- C [Fd-3m], Ru on C's site, charge +1, spin 1/2, about D2d symmetry, nucleus: C with 4 C at 1.53 to 1.55 Å, 3.92 Å from the atom with the most spin, mean of 4 alike: DD-PBE0 on HSE06 geometries isotropic ¹³C hyperfine coupling constant 4.17 MHz, dipolar ¹³C hyperfine coupling constant T (A∥ = a_iso + 2T) 1.17 MHz, Voronoi spin population of the atom 0.007 electrons
- 4H-SiC [P63mc], Ti on Si's site next to interstitial O, 4H polytype, charge -1, spin 1/2, on the quasi-cubic site of Si, about Cs symmetry, nucleus: C with 4 Si at 1.87 to 1.89 Å, 3.5 Å from the atom with the most spin, mean of 2 alike: DD-PBE0 on HSE06 geometries (remark: this charge is never the stable one; sensitive to the k-mesh) isotropic ¹³C hyperfine coupling constant 22.2 MHz, dipolar ¹³C hyperfine coupling constant T (A∥ = a_iso + 2T) 0.72 MHz, Voronoi spin population of the atom 0.018 electrons